Simulation summary

A surface Hf atom (bonded to 4 O, and to C of the adsorbate; 0.8 Å below the adsorbate-free surface's top heavy atom) beside intact adsorbed C2H4 on bare monoclinic HfO2(001) (coverage 0.95 per nm²) was studied in HSE06 ΔSCF on r2SCAN+rVV10 geometries (remark: its lab check passed, but had no case like this; the surface is metastable, as it has a lower form; a bond of the surface opens; less sure for a transition metal in a compound), where its hafnium 4f7/2 core-electron binding energy shift (ΔCEBE) from the same level in the substrate equals -0.34 eV.